| Compound | Space group | Method | Remark | Result |
|---|---|---|---|---|
| MgZn4CdO6 | Cm | PBEsol | - | mh* (harmonic average over directions) 0.484 m_e; excess enthalpy over a mechanical mixture of P31m MgZn5O6 and P31m MgCd5O6 5.483 meV/atom |
| ScCu3In2O6 | C2/m | PBEsol | doubtful | mh* (harmonic average over directions) 2.741 m_e |
| Ga3Al3As3Sb2P | P31m | r2SCAN | - | mh* (harmonic average over directions) 0.215 m_e; ω_max(Γ) of the simulation cell 390.1 1/cm; excess enthalpy over a mechanical mixture of P3m1 GaAlAsSb and P3m1 GaAlAsP -5.043 meV/atom |
| InGaSe2 | R3m | r2SCAN+D4 | - | mh* (harmonic average over directions) 0.205 m_e |
| TiSnSi8C10 | Pm | LDA | doubtful | mh* (harmonic average over directions) 0.641 m_e |
| Cd6Mg5HgS6Te6 | P31m | PBEsol | - | mh* (harmonic average over directions) 0.282 m_e; excess enthalpy over a mechanical mixture of P3m1 CdHgSTe and P3m1 CdMgSTe 16.26 meV/atom |
| Ge2SnSiO8 | Pm | PBEsol | - | mh* (harmonic average over directions) 1.339 m_e; excess enthalpy over a mechanical mixture of Pmn21 GeSiO4 and Pmn21 GeSnO4 35.10 meV/atom |
| Cd2TiSnO6 | R3 | mBJ | - | mh* (harmonic average over directions) 1.574 m_e |
| Co2TiSnO6 | R3 | r2SCAN+rVV10 | doubtful | mh* (harmonic average over directions) 5.818 m_e |
| InAl3AsPSb2 | Cm | PBEsol | - | mh* (harmonic average over directions) 0.166 m_e; Voigt–Reuss–Hill shear modulus 31.65 GPa; Young's modulus E in the Hill approximation 80.89 GPa; ω_max(Γ) of the simulation cell 382.4 1/cm |
| Sc3AlInN5 | Imm2 | PBEsol | - | mh* (harmonic average over directions) 0.462 m_e; ω_max(Γ) of the simulation cell 672.8 1/cm |
| InGaS2 | P3m1 | LDA | - | mh* (harmonic average over directions) 0.245 m_e |